crystal; case; theory; Wiberg bond order, Ce–carboxyl O (minimum); highest Ce–O(carboxyl) Wiberg bond order; lowest Ce–O(H2O) WBI; maximum cerium–water bond order (Wiberg)
aqueous [Ce(C2O4)2(H2O)5]; "capped square antiprismatic, singlet, ligand bound by 4 carboxyl O; ligand, in any protonation state: oxalate"; ωB97M-V/SMD//B3LYP-D4 with no outer waters; 0.60; 0.65; 0.32; 0.35